Simulation summary

Crystal & System & Functional & Remark & Result \\
\hline
H/Mo$_3$Si(110) (adatom, Si-terminated surface, preadsorbed O at 5.9 nm⁻²) & 1.35 nm² cell & rev-vdW-DF2 & - & Bader charge on the adsorbate (net) -0.59 e; ΔΦ (after minus before adsorption) 0.01 eV; highest unscaled harmonic adsorbate frequency ω$_{max}$ 2015 cm^-1 \\
COOH adsorbate on Rh(211) predosed with 1.7 hfac per square nanometre & 1.78 nm² cell, hfac: hexafluoroacetylacetonate & rev-vdW-DF2 & the layer has a lower arrangement that the search missed; the search may have missed a lower arrangement of the layer & Bader charge on the adsorbate (net) -0.17 e; ΔΦ (after minus before adsorption) 0.05 eV; highest unscaled harmonic adsorbate frequency ω$_{max}$ 3340 cm^-1 \\
CH3CH(CH3)OH adsorbed on Ir(111) precovered with 2.9 CH2CHCH2 per nm² & 1.03 nm² cell & rev-vdW-DF2 & the layer rearranges into a higher form than its reference, and a lower one may exist & Bader charge on the adsorbate (net) 0.07 e; ΔΦ (after minus before adsorption) -0.10 eV; highest unscaled harmonic adsorbate frequency ω$_{max}$ 3513 cm^-1 \\
SiHCl$_2$ adsorbed on Si-terminated NiSi$_2$(111) precovered with 15.6 Ni per nm² & 1.15 nm² cell & rev-vdW-DF2 & - & Bader charge on the adsorbate (net) -0.08 e; ΔΦ (after minus before adsorption) -0.07 eV; highest unscaled harmonic adsorbate frequency ω$_{max}$ 1517 cm^-1 \\
SiH$_3$SiH$_2$SiH$_2$ adsorbate on delta-Ni$_2$Si(100) indexed with b < a < c, Ni termination, precovered with Si at 13.4 nm⁻² & 1.05 nm² cell & rev-vdW-DF2 & the surface itself rearranges & Bader charge on the adsorbate (net) 0.06 e; ΔΦ (after minus before adsorption) -0.31 eV; highest unscaled harmonic adsorbate frequency ω$_{max}$ 2157 cm^-1 \\
Ni(PF$_3$)$_4$ adsorbed on the CH$_3$-precovered (2.4 nm⁻²), Al/Ni-terminated NiAl(110) surface & 1.64 nm² cell & rev-vdW-DF2 & - & Bader charge on the adsorbate (net) -0.11 e; ΔΦ (after minus before adsorption) -0.10 eV; highest unscaled harmonic adsorbate frequency ω$_{max}$ 897 cm^-1 \\
CCHCHCC adsorbed on η2-CuAl(001) terminated by Al and Cu (axes b < c < a) & - & rev-vdW-DF2 & - & Bader charge on the adsorbate (net) -2.64 e; change in work function due to adsorption of one adsorbate per 1.23 nm² -0.04 eV; highest unscaled harmonic adsorbate frequency ω$_{max}$ 3084 cm^-1 \\
CHOH adsorbed on O-precovered Ru(0001) with 5.9 O atoms per nm² & 1.02 nm² cell & rev-vdW-DF2 & - & Bader charge on the adsorbate (net) -0.25 e; ΔΦ (after minus before adsorption) -0.50 eV; highest unscaled harmonic adsorbate frequency ω$_{max}$ 3508 cm^-1 \\
HCO adsorbate on the Si-terminated (021) surface of ZrSi$_2$ (axis setting c < a < b) & - & rev-vdW-DF2 & - & Bader charge on the adsorbate (net) -1.12 e; change in work function due to adsorption of one adsorbate per 0.92 nm² -0.04 eV; highest unscaled harmonic adsorbate frequency ω$_{max}$ 2878 cm^-1 \\
SiHCl$_3$ adsorbate on the Si-terminated (011) surface of IrSi (axis setting b < a < c) precovered with 7.6 Si atoms per nm² & 1.57 nm² cell & rev-vdW-DF2 & - & Bader charge on the adsorbate (net) -0.06 e; ΔΦ (after minus before adsorption) 0.09 eV; highest unscaled harmonic adsorbate frequency ω$_{max}$ 2184 cm^-1 \\
HBr on Ge(111) terminated by one H atom per surface Ge atom & coverage 0.80 per nm², intact & r2SCAN+rVV10 & - & Bader charge on the adsorbate (net, positive for electron loss) -0.03 e; vacuum level shift upon adsorption 0.24 eV \\
SiH$_3$SiHSiH$_3$ adsorbed on the Co/Si-terminated (100) surface of CoSi at an acetylacetonate precoverage of 2.6 nm⁻² & 1.56 nm² cell, acac: acetylacetonate & rev-vdW-DF2 & - & Bader charge on the adsorbate (net) -0.04 e; ΔΦ (after minus before adsorption) 0.19 eV; highest unscaled harmonic adsorbate frequency ω$_{max}$ 2145 cm^-1 \\
SiH$_2$I$_2$/acac-covered CoSi$_2$(111) (Si-terminated, 3.4 acac/nm²) & 1.49 nm² cell, acac: acetylacetonate & rev-vdW-DF2 & the surface itself rearranges; the layer rearranges into a lower form than its reference; the layer has a lower arrangement that the search missed & Bader charge on the adsorbate (net) -0.07 e; ΔΦ (after minus before adsorption) 0.38 eV; highest unscaled harmonic adsorbate frequency ω$_{max}$ 2181 cm^-1 \\
Sc(Me-amd)3 adsorbed on Al/Sc-terminated Al3Sc(111) precovered with 6.9 H per nm² & 2.03 nm² cell, Me-amd: N,N'-dimethylacetamidinate & rev-vdW-DF2 & the search may have missed a lower arrangement of the layer & Bader charge on the adsorbate (net) -0.53 e; ΔΦ (after minus before adsorption) -1.44 eV; highest unscaled harmonic adsorbate frequency ω$_{max}$ 3061 cm^-1 \\
PH3 adsorbed on α-cristobalite SiO2(101) with 4.9 Cl per nm² & coverage 0.61 per nm², intact & r2SCAN+rVV10 & - & Bader charge on the adsorbate (net, positive for electron loss) 0.01 e; vacuum level shift upon adsorption -0.09 eV \\
Hf(MeCp)2 adsorbed on Hf/N-terminated HfN(100) & - & rev-vdW-DF2 & - & Bader charge on the adsorbate (net) -0.18 e; change in work function due to adsorption of one adsorbate per 1.54 nm² -0.13 eV; highest unscaled harmonic adsorbate frequency ω$_{max}$ 3153 cm^-1 \\
Al(C2H5)3 adsorbed on Al/Co-terminated CoAl(110) precovered with 14.3 Al per nm² & 0.91 nm² cell & rev-vdW-DF2 & an adsorbed state may be short-lived; it may split as it lands & Bader charge on the adsorbate (net) -0.49 e; ΔΦ (after minus before adsorption) -0.12 eV; highest unscaled harmonic adsorbate frequency ω$_{max}$ 2997 cm^-1 \\
NH$_2$ on the hydroxylated (001) facet of monoclinic-phase ZrO$_2$ bearing 7.5 bridging OH nm⁻² & coverage 0.93 per nm², intact & r2SCAN+rVV10 & - & Bader charge on the adsorbate (net, positive for electron loss) -0.05 e; vacuum level shift upon adsorption -0.50 eV; absolute Hirshfeld spin moment of the adsorbate 0.79 Bohr magnetons \\
CH2C(O)CHC adsorbed on Al-terminated Ni2Al3(10-11) & - & rev-vdW-DF2 & - & Bader charge on the adsorbate (net) -3.73 e; change in work function due to adsorption of one adsorbate per 1.21 nm² -0.02 eV; highest unscaled harmonic adsorbate frequency ω$_{max}$ 3045 cm^-1 \\
CHF$_3$ on clean GaN(10$\bar{1}$0) & coverage 1.01 per nm², intact & r2SCAN+rVV10 & - & Bader charge on the adsorbate (net, positive for electron loss) -0.03 e; vacuum level shift upon adsorption -0.10 eV \\
atomic Cl adsorbed on Ru/Si-terminated CsCl-type RuSi(110) precovered with 3.1 PF3 per nm² & 0.97 nm² cell & rev-vdW-DF2 & - & Bader charge on the adsorbate (net) -0.56 e; ΔΦ (after minus before adsorption) 0.09 eV; highest unscaled harmonic adsorbate frequency ω$_{max}$ 221 cm^-1 \\
RhCl adsorbed on the CH-precovered (7.9 nm⁻²), Al/Rh-terminated RhAl(110) surface & 1.01 nm² cell & rev-vdW-DF2 & the surface itself rearranges; the search may have missed a lower arrangement of the layer & Bader charge on the adsorbate (net) -1.29 e; ΔΦ (after minus before adsorption) 0.27 eV; highest unscaled harmonic adsorbate frequency ω$_{max}$ 279 cm^-1 \\
SiCl2CH3 adsorbed on Si/Ti-terminated C54-TiSi2(131) (axes a < b < c) & - & rev-vdW-DF2 & some starts fell apart, so it may be short-lived & Bader charge on the adsorbate (net) -0.73 e; change in work function due to adsorption of one adsorbate per 1.11 nm² 0.02 eV; highest unscaled harmonic adsorbate frequency ω$_{max}$ 3039 cm^-1 \\
TaCl$_5$(ads) on clean Ta(110) & coverage 0.81 per nm², intact & r2SCAN+rVV10 & at best metastable, as a reacted form is lower in r2SCAN+rVV10 & Bader charge on the adsorbate (net, positive for electron loss) -2.31 e; change in surface work function due to the adsorbate 0.05 eV \\